When B on C's site next to Mg on Si's site in 4H-SiC [P63mc] (on the quasi-cubic site of C and the quasi-cubic site of Si, net spin 2 μB at charge +1 and 1 μB at charge 0, in a metastable form at charge 0) is calculated with r2SCAN (remark: one charge is never the lowest (negative U); this method missed its lab check), the donor level (0/+1) above E_v is 1.99 eV and the donor level (0/+1) below E_c is 0.62 eV.
We ran r2SCAN on the point defect Mn_{Ti} in rutile (titanium dioxide) (net spin 3 μB at charge 0 and 4 μB at charge -1) (remark: depends on the cell's size; this method missed its lab check) and found that its acceptor level (−1/0) above E_v is 1.40 eV and its acceptor level (−1/0) below E_c is 0.82 eV.
We ran HSE06 on the point defect Se_{O} in wurtzite zinc oxide (in its lowest form at each charge) (remark: one charge is only metastable; not checked against measurements) and found that its donor level (0/+1) above E_v is 0.32 eV, its pressure coefficient of the energy separation from the VBM up to the (+1/0) level is -9 meV/GPa and its shift per unit pressure of the (+1/0) trap depth measured from the conduction band edge, E_C − E_T is 25 meV/GPa.
We ran DD-r2SCAN on Hg on Mg's site in MgO [Fm-3m] (net spin 2 μB at charge +2 and 1 μB at charge +1) and found that its double donor level (+1/+2) above E_v is 1.41 eV and its double donor level (+1/+2) below E_c is 7.21 eV.
We ran r2SCAN with HSE06 band edges on the point defect Arᵢ in tetragonal lead titanate [#99] (remark: the carriers may be the host's own; a lower state may be missing; a charge may not be stable; the host's gap is unsure; the carriers probably lie mostly on the host's atoms; the guest may have taken a host atom's site) and found that its transition level (+2/+4) above E_v is 0.22 eV, its transition level (+2/+4) below E_c is 2.83 eV, its transition level (0/+2) above E_v is 0.86 eV and its transition level (0/+2) below E_c is 2.20 eV.
When the point defect Si_{O} in rhombohedral barium titanate is calculated with DD-RSH-CAM, the transition level (+2/+4) above E_v is 4.06 eV, the transition level (+2/+4) below E_c is 1.13 eV, the transition level (0/+2) above E_v is 4.38 eV and the transition level (0/+2) below E_c is 0.81 eV.
When the point defect Feᵢ in m-hafnium oxide (net spin 3 μB at charge +3 and 4 μB at charge +2) is calculated with HISS (remark: this method missed its lab check), the triple donor level (+2/+3) above E_v is 2.12 eV and the triple donor level (+2/+3) below E_c is 4.46 eV.
When the point defect Auᵢ in zinc-blende boron phosphide is calculated with G0W0 from r2SCAN + r2SCAN relaxation energies (remark: a lower state may be missing; spin-orbit coupling matters here, and is left out; less sure for a partly filled d or f shell; not converged with the cell's size; not checked against measurements), the donor level (0/+1) above E_v is 1.53 eV.
We ran DD-RSH-CAM on the point defect Ir_{Al} in Al₇BN₈ [#8] (an ordered alloy, on the 4b site with 4 N neighbours at a mean 1.90 Å) (remark: spin-orbit coupling matters here, and is left out; less sure for a partly filled d or f shell) and found that its acceptor level (−1/0) above E_v is 3.23 eV, its acceptor level (−1/0) below E_c is 2.66 eV, its double acceptor level (−2/−1) above E_v is 3.97 eV, its double acceptor level (−2/−1) below E_c is 1.92 eV, its triple acceptor level (−3/−2) above E_v is 4.61 eV and its triple acceptor level (−3/−2) below E_c is 1.28 eV.
We ran HSE06 on the (Zn_{Si}–C_{Si}) defect complex in diamond cubic silicon [#227] (in its lowest form at each charge) and found that its double acceptor level (−2/−1) above E_v is 0.67 eV, its pressure coefficient of the energy separation from the VBM up to the (-1/-2) level is -5 meV/GPa and its shift per unit pressure of the (-1/-2) trap depth measured from the conduction band edge, E_C − E_T is -13 meV/GPa.
We ran r2SCAN+rVV10 on r2SCAN geometries on an extra Ru atom in amorphous WO3 (mean over cells' lowest sites) (remark: not checked against measurements; a learned potential made the glass) and found that its transition level (+3/+4) above E_v is 1.33 eV and its triple donor level (+2/+3) above E_v is 1.94 eV.
When (CF)_S in free-standing monolayer 2H-WS₂ is calculated with dielectric-dependent range-separated hybrid r2SCAN (remark: depends on the cell's size; a charge is only barely stable; such values missed their lab check), the donor level (0/+1) above E_v is 0.10 eV, the donor level (0/+1) below E_c is 2.83 eV and the (+1/0) charge transition level relative to the vacuum level is -6.33 eV.